Simulation summary

Within PBE, cubic perovskite CsHgF3 (external pressure of 5 GPa) (remark: doubtful) is found to have a harmonic mean of the directional hole effective masses of 0.756 m0. MgIn2S4 (magnesium thioindate) (space group Fd-3m) was studied in PBEsol (remark: doubtful), where its harmonic mean of the directional hole effective masses equals 0.720 m0. Measurements on unstrained ZnSe (zincblende, F-43m) find a hole mass of 0.6 m_e (300 K). Within rSCAN, zinc-blende ZnSe (space group F-43m) (under uniaxial strain of -1% in the [001] direction) is found to have a harmonic mean of the directional hole effective masses of 0.278 m0, an E_strained − E_unstrained of 0.378 meV atom⁻¹ and a uniaxial stress σ (positive in tension) of -0.514 GPa. AlBP2 (space group P-4m2) (at the lattice parameters of GaBP2) was studied in PBE, where its harmonic mean of the directional hole effective masses equals 0.322 m0.